Simulation summary

[r²SCAN] tetragonal La₅CO₄ in I4/m: occupation n_5d per La atom = 1.7, occupied La 5d band center relative to the Fermi level = -3.07 eV, occupation n_4f per La atom = 0.2, occupied La 4f band center relative to the Fermi level = -2.87 eV, occupation n_2p per C atom = 3.0, occupied C 2p band center relative to the Fermi level = -1.86 eV
[r2SCAN+rVV10] orthorhombic CsZnCmS₃ in Cmcm: occupation n_5p per Cs atom = 6.0, occupied Cs 5p band centre relative to the VBM = -7.58 eV, occupation n_3d per Zn atom = 10, occupied Zn 3d band centre relative to the VBM = -6.17 eV, Cm 6d orbital occupancy per atom = 2.0, Cm 5f orbital occupancy per atom = 7.2
[r²SCAN] tetragonal LaPtGa₃ in I4̄m2: occupation n_5d per La atom = 2.1, occupied La 5d band center relative to the Fermi level = -2.33 eV, occupation n_4f per La atom = 0.2, occupied La 4f band center relative to the Fermi level = -1.78 eV, occupation n_5d per Pt atom = 9.0, occupied Pt 5d band center relative to the Fermi level = -3.22 eV
[r²SCAN] triclinic Rb₂Ag(BF₄)F₂ in P1: occupation n_4p per Rb atom = 6.0, occupied Rb 4p band centre relative to the VBM = -9.22 eV, occupation n_4d per Ag atom = 9.8, occupied Ag 4d band centre relative to the VBM = -1.27 eV, occupation n_2p per B atom = 0.8, occupied B 2p band centre relative to the VBM = -7.29 eV
[r²SCAN] orthorhombic BaCa₂Pt in Cmcm: occupation n_5p per Ba atom = 6.0, occupied Ba 5p band center relative to the Fermi level = -14.19 eV, occupation n_5d per Pt atom = 9.5, occupied Pt 5d band center relative to the Fermi level = -3.05 eV
[r²SCAN] NiAuSn6 in R-3: occupation n_5p per Sn atom = 2.4, occupied Sn 5p band center relative to the Fermi level = -3.17 eV
[r²SCAN] monoclinic Ca₂AcNbO₆ in Pc: occupation n_2p per O atom = 5.0, occupied O 2p band centre relative to the VBM = -1.55 eV
[r²SCAN] monoclinic Y₈NiCu₂ in C2/m: occupation n_4d per Y atom = 2.1, occupied Y 4d band center relative to the Fermi level = -1.28 eV, occupation n_3d per Ni atom = 8.8, occupied Ni 3d band center relative to the Fermi level = -2.02 eV, occupation n_3d per Cu atom = 9.6, occupied Cu 3d band center relative to the Fermi level = -3.21 eV
[r²SCAN] tetragonal SrScIn₂ in P4/mmm: occupation n_3d per Sc atom = 1.8, occupied Sc 3d band center relative to the Fermi level = -1.26 eV, occupation n_5s per In atom = 1.4, occupied In 5s band center relative to the Fermi level = -5.35 eV, occupation n_5p per In atom = 2.6, occupied In 5p band center relative to the Fermi level = -1.77 eV
[r2SCAN+U] monoclinic AgW(PO₄)₂ in C2/m: occupation n_4d per Ag atom = 9.9, occupied Ag 4d band centre relative to the VBM = -1.27 eV, occupation n_5d per W atom = 3.2, occupied W 5d band centre relative to the VBM = -5.55 eV, occupation n_3p per P atom = 1.0, occupied P 3p band centre relative to the VBM = -6.71 eV
[r2SCAN+U] triclinic CuCr₂O₆ in P1̄: occupation n_3d per Cu atom = 9.2, occupied Cu 3d band centre relative to the VBM = -3.81 eV, occupation n_3d per Cr atom = 3.9, occupied Cr 3d band centre relative to the VBM = -4.48 eV, occupation n_2p per O atom = 4.8, occupied O 2p band centre relative to the VBM = -3.96 eV
[r2SCAN+rVV10] orthorhombic Ag₂CdBr₂Cl₂ in Pmn2₁: occupation n_4d per Ag atom = 9.9, occupied Ag 4d band centre relative to the VBM = -2.18 eV, occupation n_4d per Cd atom = 10, occupied Cd 4d band centre relative to the VBM = -7.83 eV, occupation n_4p per Br atom = 5.6, occupied Br 4p band centre relative to the VBM = -2.33 eV